DFT results

1. initially bare MgO(100), then modified (O replaced by 2 Cl: 2.8 per nm²), recoil ejection of Mg from the surface, kick along the outward normal to the Mg atom, which has 1 Mg-O and 3 Mg-Cl bonds to the surface and lies 0.40 Å below the highest atom, 1.41 nm² cell at 0 K, one trajectory after a recoil of 11.14 eV: r²SCAN molecular dynamics displacement of Mg along the outward surface normal after 5.77 fs 0.54 Å, displacement of Mg along the outward surface normal after 11.7 fs 1.08 Å, displacement of Mg along the outward surface normal after 16.88 fs 1.52 Å, displacement of Mg along the outward surface normal after 23.71 fs 2.06 Å, displacement of Mg along the outward surface normal after 31.72 fs 2.59 Å, displacement of Mg along the outward surface normal after 39.74 fs 3.03 Å